formula	space group	case	method	remark	result	observed
α-gallium sesquioxide	R-3c, rhombohedral	-	PBE+D3	-	calculated smallest direct gap 2.530 eV	smallest direct gap 5.3 eV (α (corundum))
ZrTi2NbN4(11-20) surface	R3m, rhombohedral	4.6 Å film	r2SCAN	doubtful: it includes the strain energy of another functional's geometry	surface energy σ 2.78 J m-2	-
AlVTe4	P2/m, monoclinic	free-standing 2D crystal, 2 layers	LDA	-	near-Fermi-level density of states (DOS, window half-width ≈ 0.2 eV) 0.616 states/eV per atom; spin polarization around the Fermi energy 25.20 %	-
GaAl4P4As	Cm	(010) surface, 7.9 Å film	HSE06@PBE	-	calculated band gap Eg 2.09 eV	-
4H-stannic sulfide	-	P at the S position (site 2 of 2), 1 in 16	RPBE+D3	doubtful	total magnetization of the cell 0.924 μ_B	-
GaAlNP(11-20) surface	P3m1, trigonal	5.2 Å film	WC	-	valence band maximum below the vacuum level 5.36 eV	-
Ti2CN(10-10) surface	R-3m, rhombohedral	3.5 Å film	PBE	doubtful: it includes the strain energy of another functional's geometry	surface energy σ 2.67 J m-2	-
Ta2PdS6	-	free-standing 2D crystal	SevenNet-0 (machine-learned potential)	-	enthalpy of formation -0.85 eV/atom	-